Calculated properties

At the PBEsol on HSE06 geometries level, gallium-site osmium (OsGa) in InGaZnO4 (P2/m) (Ga/Zn order: rows, defect charge: +2, electron spin S: 1/2, approx. point group: Cs) shows a total spin population on the Ga atoms of -0.01 electrons, a total spin population on the In atoms of 0.00 electrons, a total spin population on the O atoms of 0.37 electrons, a total spin population on the Os atoms of 0.63 electrons and a total spin population on the Zn atoms of 0.01 electrons.

According to rev-vdW-DF2, the surface reaction RuO(C6H6)_ads → Ru(C6H6)_ads + O_ads on single-crystal Ru(0001) (remark: this method puts whole depositions too far uphill) has a reaction energy for separately adsorbed reactants and products of -0.50 eV.